[optB88-vdW//rev-vdW-DF2] *CHCHCHCHCCC → *CCHCHCHCCC + *H over Mo(110) (remark: not checked against measurements): reaction energy with each species adsorbed separately = -0.43 eV
[LAK ΔSCF on r2SCAN geometries] amorphous In-Ga-Zn-O (In:Ga:Zn = 4:2:3), O atom (neighbours In at 2.10 Å (which has 6 O), In at 2.15 Å (5 O), In at 2.27 Å (6 O), In at 2.28 Å (5 O); 2.4 Å from the defect) at interstitial H (charge -1; as H on metal; nearest metals In at 1.8 Å, In at 2.0 Å, Ga at 2.1 Å, In at 2.6 Å and In at 3.5 Å) (remark: not checked against measurements; a learned potential made the glass; usually not the lowest form at this charge; without the cell's charged background, about 0.2 eV higher per unit of positive charge): O 1s core-level shift (CLS) from the mean O binding energy in the pristine film = -0.56 eV
[RPBE//rev-vdW-DF2] scission of chemisorbed CH₃OH into adsorbed CH₂OH and adsorbed H on CsCl-type RuSi(110) with Ru/Si termination: activation energy from the adsorbed reactant = 1.19 eV, E_TS − E(gas-phase reactant) = 1.17 eV
[ωB97M-V without VV10//ωB97X-D3(BJ)] gaseous Rh(allyl)(CO)3, name: (allyl)tricarbonylrhodium: dipole moment = 1.67 D
[B3LYP-D4/C-PCM] first intermediate in the aqueous cleavage of the Si-N bond of Si(OH)2-NH in the ring Si(OH)2NH(SiH2NH)2 (a cluster model of silicon nitride) by HF with H3O⁺, 3 further explicit waters, etchant at 1 mol/L, its parts already together, associative path; at this point: adduct: length of the Si–N bond to the leaving group = 1.980 angstrom, new Si–F bond length = 1.711 angstrom, bond angle between the newly attached and departing groups = 175 deg
[rev-vdW-DF2//r2SCAN+rVV10] bare Cu(111), inhibitor layer of benzenethiol (bound by PhSH → C6H5S* + ½ H2), 1.48 nm² cell (remark: r2SCAN+rVV10 missed its lab check on layers' densities and losses): stepwise reaction energy per added molecule for a coverage increase from 4 to 4.7 molecules/nm² = -0.91 eV
[optB88-vdW//r2SCAN+rVV10] Co(0001) (clean surface), pentakis(dimethylamido)tantalum adsorbed, 0.84 nm² cell (remark: not checked against measurements; crowded by its periodic images): non-dissociative adsorption energy (negative if bound) = -1.48 eV
[r2SCAN+rVV10] H-terminated Si(110) (one H per surface Si atom), etch step (*Si)(*SiH)2SiH + HF(g) + NH3(g) → (*Si)(*SiH)2SiF + H2(g) + NH3(g) (HF replacing H, with NH3 as the proton's relay), 1.25 nm² cell: final-state length of the newly formed Si–F bond = 1.62 angstrom
[B2GP-PLYP-D3(BJ)//ωB97X-D3(BJ)] electron-impact ion-pair formation from gas-phase CF₃OH giving CF₂OH⁺ and F⁻, parent molecule: trifluoromethanol (remark: not checked against measurements): 0 K thermochemical threshold energy = 9.79 eV
[DFT (r2SCAN)] Ag substituting for Ru at the Σ5 (310)[001] symmetric tilt grain boundary in CsCl-type RuAl, most stable site, one solute atom per 0.84 nm²: closest Ag-Al separation at the solute atom = 2.41 angstrom, closest Ag-Ru separation at the solute atom = 2.67 angstrom, Bader charge on the Ag solute atom = -0.54 e, Hirshfeld-projected local moment on the Ag impurity atom = 0.00 Bohr magnetons, Voronoi volume of the Ag solute = 16.8 Å^3
[ωB97M-V//ωB97X-D3(BJ)] gaseous Sn(OMe)⁻, anion of: methoxotin: multiplicity of the most stable spin state = 3
[ωB97M-V/C-PCM//B3LYP-D4] H₂PO₄⁻-assisted hydrolysis of the Si–N bond in Si(NH₂)₃-NHSiH₃ (a silicon nitride cluster model) in aqueous solution, 3 further explicit waters, etchant at 1 mol/L, associative path (remark: this method missed its lab check; the change with temperature is unreliable; another path, with a much lower barrier, may be taken instead; ωB97M-V's Si-N barriers are far below those from measured etch rates): base-10 logarithm of the per-bond Eyring rate in s⁻¹ at 80 °C and an etchant concentration of 1 mol L⁻¹ = 3.1, base-10 logarithm of the per-bond Eyring rate in s⁻¹ at 160 °C and an etchant concentration of 1 mol L⁻¹ = 3.2
[DFT (r2SCAN)] substitutional nitrogen impurity (N_O) in an amorphous oxide of Ga and Zn in the atomic ratio 1:2, at an O site originally bonded to Ga at 1.82 Å, Zn at 1.92 Å, Zn at 1.99 Å (remark: a learned potential made the glass; not checked against measurements, and a related check on crystals missed; a single hole may be bound too weakly; one site in one model; the holes would rather be in the valence band): (+/0) level's depth below the conduction band minimum = 1.75 eV, (+/0) level relative to the valence band maximum = -0.21 eV
[CCSD(T)//ωB97X-D3(BJ)] dissociative electron ionisation of isolated AsH₂(CF₃) to AsH(CF₃)⁺ + H + 2e⁻ (cation rearranged) (remark: not checked against measurements): 0 K thermochemical threshold energy = 11.94 eV
[DD-PBE0 on HSE06 geometries] monoclinic HfO₂, substitutional N impurity at the O site, charge 0, spin 1/2, on the O site with 3 Hf at a mean 2.08 Å, about C1 symmetry, nucleus: N with 3 Hf at 2.10 to 2.18 Å, part of the defect and with the most spin (remark: this charge is never the stable one): ¹⁴N isotropic hyperfine coupling constant = 15.6 MHz, nitrogen-14 anisotropic hyperfine parameter (A∥ − a)/2 = 36.1 MHz, quadrupolar coupling constant C_Q for nitrogen-14 = 6.65 MHz, spin density integrated over the atom's Voronoi cell = 0.840 electrons
[LC-ωPBE-D3(BJ)/SMD//B3LYP-D4 with no outer waters] the aqueous conversion of [Ru(C3H6NO2)(H2O)4]²⁺ (octahedral, doublet, ligand bound by 1 amine N and 1 carboxyl O) to [Ru(C3H7NO2)(OH)(H2O)4]²⁺ (octahedral, doublet, ligand bound by 1 carboxyl O, protonated at amine N), balanced by liquid water; ligand, in any protonation state: β-alaninate (remark: not checked against measurements): standard Gibbs energy difference (products − reactants) at 25 °C = 20.7 kJ mol⁻¹